rigid-ion Morse (force field) gives Cu2O [Pn-3m] (+3% biaxial strain in the (111) plane, other dimensions held) an E_strained − E_unstrained of 15.66 meV atom⁻¹ and a mean in-plane stress (negative in compression) of 5.968 GPa.
LDA gives SrHOI [P63mc] a calculated smallest direct gap of 3.242 eV.
MACE-MPA-0 (machine-learned potential) predicts that Cr1 F6 Ni1 [R-3] (remark: without LO-TO splitting) has an ω_max(Γ) of 572 cm-1.
GGA-PBEsol predicts that HfZrO4 [Pmn21] has a calculated energy gap of 3.00 eV.